PBEsol predicts that Bi2Mg2BaO8 (R-3) has a mean electron mass of 0.28 electron masses.